DFT results

* non-crystalline HfO2 with 6.7 surface OH groups per square nanometer, reaction O-H* + AsH3 → O-AsH2* + H2, 1.19 nm² cell: r²SCAN+rVV10 (remark: not checked against measurements; one patch of a glass that a learned potential made) reaction energy to the adsorbed products, relative to the separated reactants 0.30 eV, ΔE_r for non-interacting reactants going to non-interacting products 0.41 eV, ΔE_des (gaseous product) 0.11 eV
* CH3CH(CH3)NC(CH3)NC(CH2)CH3 adspecies on the Al termination of CuAl2(001) (theta phase): optB88-vdW//rev-vdW-DF2 (remark: the same calculation in rev-vdW-DF2 missed its lab check) reaction energy to form it from the gases CH4, NH3 and H2 5.22 eV
* single gas-phase pair of neutral Ca and Se atoms, lowest electronic state found, spin-unrestricted: scalar-relativistic r²SCAN N↑ − N↓ at 0.6 Å separation 2, N↑ − N↓ at 0.7 Å separation 2, N↑ − N↓ at 0.8 Å separation 2, N↑ − N↓ at 0.9 Å separation 2, N↑ − N↓ at 1 Å separation 2, N↑ − N↓ at 1.1 Å separation 2
* non-crystalline In-Zn oxide of metal composition In:Zn = 1:1, Zn atom (bonded to 4 O at 1.87 to 2.30 Å), defect-free, quenched sample 3: LAK on r²SCAN geometries (remark: such values missed their lab check; a learned potential made the glass; the sign means little, as η is near 1) QCC C_Q for Zn-67 41.9 MHz
* H adatom on bcc W(100), one per surface cell, 161 Å² surface cell: r²SCAN + Boltzmann transport (remark: this method missed its lab check; the bare face reconstructs in this cell) non-specularity 1 − p of electron scattering (0 if specular) 0.506, slope of film resistivity versus inverse thickness per surface, thick-film limit 9.83 μΩ cm nm, effective diffuse-scattering area per defect 12.7 Å², ρt (defective) − ρt (clean), scaled to an areal defect density of 1 nm⁻² 2.47 μΩ cm nm
* deprotonation of [TiO(H3PO4)(H2O)4]²⁺ in water to give [TiO(H2PO4)(H2O)4]⁺ and H⁺, ligand, in any protonation state: phosphate: r²SCAN-D4/SMD//B3LYP-D4 with no outer waters and a literature proton hydration energy (remark: the same calculation in ωB97M-V/SMD missed its lab check; the method's mean absolute error on like measurements is 4.0 log units) ionisation constant pKa at 25 °C -6.8
* the transition state of the gas-phase ligand exchange IrF6 + Al(CH3)3 → Ir(CH3)F5 + Al(CH3)2F, quartet path, step 2 of 2: ωB97X-D3(BJ) aluminum–fluorine distance for the bond that the reaction forms 1.77 Å, Mayer bond order of the Al–F bond formed in the reaction 0.68
* (111) surface of TiN with a full oxygen overlayer where the next nitrogen layer would lie and hydrogen on every third oxygen atom, S atom (in CH3O3S, which has no bond to the surface; bonded to 3 O and C; accepting an H bond from O) of reacted MeSO3H (split into CH3O3S (with no bond to the surface) and H (on O)), coverage 1.08 per nm²: RPBE ΔSCF on r²SCAN+rVV10 geometries (remark: not checked against measurements; an idealized termination; other products may be lower; the hole is probably overscreened in this small cell) core-level S 2p3/2 binding-energy shift (relative to S bonded to 3 O and C in gaseous MeSO3H, after adding the adsorbate-free surface's work function) -2.88 eV
* the reaction CH3C(O)2CHC(CH2)O* + O* → CH3C(O)2CHC(CH)O* + OH* on Ru(10-15): rev-vdW-DF2 (remark: this method missed its lab check) transition-state energy relative to the separately adsorbed reactants 1.86 eV
* clean Ge(001)-(2×1) apart from the reaction site, reaction H* + H* → H2(g) (recombinative desorption) at the two atoms of one dimer (Ge-H and Sn-H), 2.56 nm² cell: RPBE//r²SCAN+rVV10 (remark: not checked against measurements; the surface rearranged as it relaxed) energy change of reaction, final state = separated products 0.32 eV, reaction energy to the adsorbed products, before desorption 0.34 eV, desorption energy of the volatile product -0.02 eV
* gaseous MoPhF5⁻, doublet, anion of: pentafluoro(phenyl)molybdenum: ωB97X-D3(BJ) minimum Hirshfeld spin population on any F atom -0.01, highest Hirshfeld-partitioned spin population at a single F center 0.07
* gas-phase dissociative electron attachment e⁻ + W(OMe)4 → W(OMe)3⁻ + OCH3: r²SCAN-D4//ωB97X-D3(BJ) (remark: not checked against measurements) 0 K thermochemical limit for the reaction 3.86 eV